DFT results

compound & case & theory & result \\
\hline
Ge(110) with one chemisorbed hydrogen atom on every atop site & recoil ejection of GeH from the surface, 1.36 nm² cell, 0 K, initial velocity along the outward normal given to the whole GeH unit, which is anchored by 3 Ge-Ge bonds and whose Ge sits 1.26 Å below the top atom & DFT-r2SCAN & mean length of its Ge-Ge bonds to the surface (before the kick) 2.44 Å; Ge-H bond length within the group (before the kick) 1.55 Å; net Bader (AIM) charge on the group in the pre-recoil state 0.00 e \\
clean (100) surface of Si$_{0.5}$Ge$_{0.5}$ with a p(2×2) arrangement of buckled dimers & recoil ejection of Ge from the surface, kick 25° from the outward normal at a random open azimuth to the Ge atom, which has 2 Ge-Ge and 1 Ge-Si bonds to the surface and is outermost, 1.22 nm² cell at 0 K & DFT-r2SCAN & mean length of its Ge-Ge bonds to the surface (before the kick) 2.54 Å; initial length of the Ge–Si bond to the surface 2.46 angstrom \\